Q: What does r2SCAN+rVV10 give for the reaction P=O + H2O → P(OH)-OH of one molecule with one P=O bond in BPSG with an atomic ratio B:P:Si = 3:2:14 (modeled as Si28B6P4O75) (at one 1.45 Å bond picked as typical, with the attacked P bonded to O at 1.45, O at 1.56, O at 1.57 and O at 1.61 Å, and the double bond's O to 1 P, with the molecule beside it, before it reacts) (remark: the glass is a bond-switching model)?
A: The distance from the attacked P to the double bond's O is 1.45 Å, the P–O distance (attacked atom to the molecule's O) is 3.65 Å, the internuclear distance r from the transferred H to the O of the attacking molecule is 0.98 Å and the distance from the double bond's O to the transferred H is 1.76 Å.

Q: What does r2SCAN+rVV10 give for the reaction P=O + HF → P(F)-OH of one molecule with one P=O bond in P-doped silica glass (PSG, atomic P/Si = 1/8, Si32P4O74 supercell) (at one 1.45 Å bond picked for a low product, with the attacked P bonded to 4 O, and the double bond's O to 1 P, with the molecule beside it, before it reacts) (remark: the glass is a bond-switching model)?
A: The distance from the attacked P to the double bond's O is 1.47 Å, the P–F distance (attacked atom to the molecule's F) is 3.29 Å, the internuclear distance r from the transferred H to the F of the attacking molecule is 0.98 Å and the distance from the double bond's O to the transferred H is 1.49 Å.